DFT results

With r2SCAN+U shifted to the HSE06 gap, we obtain for HoVO₃ (P2₁/c) (remark: 4f levels left out) a direct optical absorption onset E_onset at 1 μm⁻¹ of 3.00 eV, a theoretical absorption edge offset above E_g of 0.21 eV, a direct optical absorption onset E_onset at 10 μm⁻¹ of 3.09 eV, a 589 nm absorption coefficient due to k-conserving transitions of 0.00 per μm and an ideal solar cell efficiency for a 0.5 μm thick absorber with direct absorption only of 4.1 %.
Calculations on KBa₂CeF₈ (I4̄m2) with r2SCAN+U shifted to the HSE06 gap yield a direct optical absorption onset E_onset at 1 μm⁻¹ of 6.42 eV, a theoretical absorption edge offset above E_g of 1.64 eV, a direct optical absorption onset E_onset at 10 μm⁻¹ of 10.10 eV, a 589 nm absorption coefficient due to k-conserving transitions of 0.00 per μm and an ideal solar cell efficiency for a 0.5 μm thick absorber with direct absorption only of 0.0 %.
With r2SCAN+U shifted to the HSE06 gap, we obtain for RbCoF₃ (rubidium cobalt trifluoride) (Cmcm) a direct optical absorption onset E_onset at 1 μm⁻¹ of 6.03 eV, a theoretical absorption edge offset above E_g of 1.06 eV, a direct optical absorption onset E_onset at 10 μm⁻¹ of 7.04 eV, a 589 nm absorption coefficient due to k-conserving transitions of 0.00 per μm and an ideal solar cell efficiency for a 0.5 μm thick absorber with direct absorption only of 0.0 %.
With r2SCAN+U shifted to the HSE06 gap, we obtain for AgMo(SO₄)₂ (C2/m) a direct optical absorption onset E_onset at 1 μm⁻¹ of 4.05 eV, a theoretical absorption edge offset above E_g of 0.14 eV, a direct optical absorption onset E_onset at 10 μm⁻¹ of 4.37 eV, a 589 nm absorption coefficient due to k-conserving transitions of 0.00 per μm and an ideal solar cell efficiency for a 0.5 μm thick absorber with direct absorption only of 0.0 %.
With r2SCAN+rVV10 shifted to the HSE06 gap, we obtain for ordered RbCd₀.₅Zn₀.₅P (P6̄m2) a direct optical absorption onset E_onset at 1 μm⁻¹ of 1.62 eV.
Calculations on BiCm3O3 (C2/m) with r2SCAN shifted to the HSE06 gap yield a direct optical absorption onset E_onset at 1 μm⁻¹ of 0.76 eV.
Calculations on La₂Co₂O₃Se₂ (I4/mmm) with r2SCAN shifted to the HSE06 gap yield a direct optical absorption onset E_onset at 1 μm⁻¹ of 3.80 eV, a theoretical absorption edge offset above E_g of 0.48 eV, a direct optical absorption onset E_onset at 10 μm⁻¹ of 4.39 eV, a 589 nm absorption coefficient due to k-conserving transitions of 0.00 per μm and an ideal solar cell efficiency for a 0.5 μm thick absorber with direct absorption only of 0.3 %.
With r2SCAN+U shifted to the HSE06 gap, we obtain for DyVO₃ (P2₁/c) (remark: 4f levels left out) a direct optical absorption onset E_onset at 1 μm⁻¹ of 2.99 eV, a theoretical absorption edge offset above E_g of 0.20 eV, a direct optical absorption onset E_onset at 10 μm⁻¹ of 3.08 eV, a 589 nm absorption coefficient due to k-conserving transitions of 0.00 per μm and an ideal solar cell efficiency for a 0.5 μm thick absorber with direct absorption only of 4.1 %.
Calculations on Rb₆CuF₁₂ (R3̄) with r2SCAN shifted to the HSE06 gap yield a direct optical absorption onset E_onset at 1 μm⁻¹ of 3.05 eV, a theoretical absorption edge offset above E_g of 0.03 eV and an ideal solar cell efficiency for a 0.5 μm thick absorber with direct absorption only of 1.8 %.
With r2SCAN+U shifted to the HSE06 gap, we obtain for RbK₂CrF₈ (P2/m) a direct optical absorption onset E_onset at 1 μm⁻¹ of 3.32 eV, a theoretical absorption edge offset above E_g of 0.06 eV, a direct optical absorption onset E_onset at 10 μm⁻¹ of 4.72 eV, a 589 nm absorption coefficient due to k-conserving transitions of 0.00 per μm and an ideal solar cell efficiency for a 0.5 μm thick absorber with direct absorption only of 0.8 %.
Calculations on Cs2Hg2NiBr8 (C2/m) with r2SCAN+U+rVV10 shifted to the HSE06 gap yield a direct optical absorption onset E_onset at 1 μm⁻¹ of 3.38 eV, a theoretical absorption edge offset above E_g of 0.42 eV, a direct optical absorption onset E_onset at 10 μm⁻¹ of 3.85 eV, a 589 nm absorption coefficient due to k-conserving transitions of 0.00 per μm and an ideal solar cell efficiency for a 0.5 μm thick absorber with direct absorption only of 1.8 %.